First-principles data

* TiRh<sub>2</sub>Si (I4/mmm): r²SCAN G-modulus 72 GPa, elastic modulus (E) 196 GPa
* AlCa<sub>3</sub>As<sub>3</sub> (Pnma): r²SCAN theoretical density 3.59 g cm⁻³, signed distance to the hull of all other phases (positive above) -30 meV per atom, energy of cohesion 3.90 eV/atom